Computed values

coincidence interface of Mo(110) with Ru(0001), 15:16 surface unit cells, twist angle 24.7°, in-plane strain in Ru of 3% and 0.9% by RPBE (remark: not checked against measurements; an idealized interface) => work of separation on the Mo side of the interface, with the Mo interfacial layer left behind 5.24 J/m^2
coincidence interface of Mo(110) with N-terminated WC-type TaN(0001), surface cell ratio 15:14, misorientation 0.4°, ε1 = 1.4% and ε2 = -0.7% in TaN by r²SCAN (remark: not checked against measurements; an idealized interface) => work of separation on the Mo side of the interface, with the Mo interfacial layer left behind 5.94 J/m^2